DFT results

r²SCAN predicts that GeZr2O6 (Immm, no. 71) has a formation energy of -2.74 eV/atom. r²SCAN gives L12 LuPd3 a density of states within about 0.2 eV of the Fermi level of 0.488 states/eV per atom, a mean Fermi velocity of 4.655 10⁵ m/s, a shear modulus (Hill average) of 60.01 GPa, a Young's modulus (Hill average) of 158.3 GPa, an elastic constant C11 of 199.0 GPa and an elastic constant C12 of 119.4 GPa.